PBEsol on r2SCAN geometries gives one impact of a neutral 25 eV Ar atom on α-cristobalite SiO2 (101) with 4.9 Q3 silanols/nm², after 4.9 HCl/nm² was added (incident along the normal, aimed at a point 0.1 Å from the highest Si atom, on a line that passes 1.42 Å from Cl 2.3 Å above the top and 0.07 Å from H 0.8 Å above the top, slab at 0 K, at the moment of the greatest force on the projectile) (remark: not checked against measurements; one trajectory, not a mean) a P.E. w.r.t. the resting slab and a non-interacting projectile of 5.30 eV. PBEsol on r2SCAN geometries predicts that one impact of a neutral 25 eV O atom on reconstructed β-Si3N4(0001) surface, free of adsorbates (incident along the normal, aimed at a point 0.1 Å from the highest Si atom, on a line that passes 0.10 Å from Si 0.6 Å below the top and 1.66 Å from N at the top, slab at 0 K, at the moment of the greatest force on the projectile) (remark: not checked against measurements; one trajectory, not a mean) has a P.E. w.r.t. the resting slab and a non-interacting projectile of 16.48 eV. PBEsol on r2SCAN geometries predicts that one impact of a neutral 25 eV Ar atom on hydroxylated monoclinic HfO2(-111), with 2.3 terminal OH and 2.3 bridging OH per nm², after 4.6 exchanges per nm² of OH for Cl (incident along the normal, on a line that passes 0.71 Å from Cl 1.5 Å above the top and 0.86 Å from Hf 0.8 Å below the top, slab at 0 K, at the moment of the greatest force on the projectile) (remark: not checked against measurements; one trajectory, not a mean) has a P.E. w.r.t. the resting slab and a non-interacting projectile of 9.43 eV.